| formula | space group | theory | imaginary part of the interband dielectric function at 3 eV | imaginary part of the interband dielectric function at 5 eV |
|---|---|---|---|---|
| Nb12WAl3 | #47 | r²SCAN | 17 | 12 |